Ta$_2$HfW$_2$C$_5$ in C2/m, monoclinic | revTPSS | density of states within about 0.2 eV of the Fermi energy: 0.323 states/eV per atom
CaPbTi$_2$O$_6$ in Pmm2, orthorhombic | MACE-MPA-0 (machine-learned potential) (remark: doubtful: it relaxed to a cell whose proportions differ from the given one's by over 8%) | wavenumber of the lowest-lying optical phonon at the Brillouin zone centre (negative if imaginary): 76.81 1/cm
ordered Hf$_{0.25}$Ti$_{0.75}$O$_2$ in P2/m, monoclinic, +2.4% (001) biaxial strain, out-of-plane dimension fixed | DFT-PBE | ⟨d$_{NN}$⟩: 2.022 angstrom | minimum first-shell distance around Ti: 2.006 angstrom | first-shell Ti bond distance (max.): 2.025 angstrom
ordered Ga$_{1.5}$Al$_{0.5}$S$_3$ in R3, rhombohedral | DFT-PBEsol | wavenumber of the lowest-lying optical phonon at the Brillouin zone centre (negative if imaginary): 81.89 1/cm
ordered Sn$_{0.4}$Ge$_{0.6}$Se in C2/m, monoclinic | PET-OMAD-S (machine-learned potential) | V/N: 23.4 Å^3/atom
InAlSe2 in Cm, +2% uniaxial strain along [100] | PBE+D3(BJ) | first-shell In bond distance (max.): 2.780 angstrom | mean transverse normal strain: -1.579 %
rock-salt indium monoarsenide | revPBE | polycrystalline longitudinal sound velocity: 3.769 km/s | transverse elastic wave velocity in the polycrystal: 1.959 km/s | elastic Debye temperature θ$_D$: 224.0 K [experiment: InAs (F-43m): longitudinal speed of sound 4.35 km/s, transverse speed of sound 2.35 km/s, Debye temperature 248 K]
CaPd$_2$Ge$_2$ in I4/mmm, tetragonal, in the unit cell of CaCo$_2$Ge$_2$ | DFT-PBE | ⟨d$_{NN}$⟩: 2.515 angstrom | ⟨d⟩ from the Pd site to its 4 NNs: 2.440 angstrom
TiRuNi2Si8 in Cmmm, at 4 GPa | PET-OMAD-S (machine-learned potential) | V/N: 13.7 Å^3/atom
W$_3$TeO$_{12}$ in Pmmm, orthorhombic | MACE-MPA-0 (machine-learned potential) | wavenumber of the lowest-lying optical phonon at the Brillouin zone centre (negative if imaginary): -61.47 1/cm
ZrWN$_2$ in P$\bar{6}$m2, hexagonal | DFT-PBE | density of states within about 0.2 eV of the Fermi energy: 0.389 states/eV per atom | ⟨v$_F$⟩: 6.139 10⁵ m/s
Al2PAs in P-4m2 | GFN1-xTB (tight binding) (remark: without LO-TO splitting) | top zone-centre optical mode: 389 1/cm